## Cl-covered Ge(111), reaction H2(g) + Cl* → H* + HCl(g) (exchange with a surface group; the two bonds swap partners) at a surface Ge atom, 1.25 nm² cell
HSE06-D3(BJ)//r2SCAN+rVV10 results
remark: not checked against measurements
activation barrier (from the adsorbed state): 2.10 eV
transition-state energy (relative to the separated reactants): 2.05 eV
reverse barrier (from the adsorbed products): 1.78 eV

## α-quartz SiO2(0001) with 9.7 F per nm², etch step (*O)SiF3 + HCl(g) → *OH + SiClF3(g) (HCl breaking the last Si-O back bond; once the site has reacted with 1 HF), 1.44 nm² cell
HSE06-D3(BJ)//r2SCAN+rVV10 with a ωB97M-V cluster correction results
remark: r2SCAN+rVV10 missed its lab check on barriers; a higher saddle may lie on the way
activation barrier (from the adsorbed state): 1.78 eV
transition-state energy (relative to the separated reactants): 1.58 eV
reverse barrier (from the adsorbed products): 1.59 eV
overall barrier (largest rise from any state to a later one, desorption included): 1.78 eV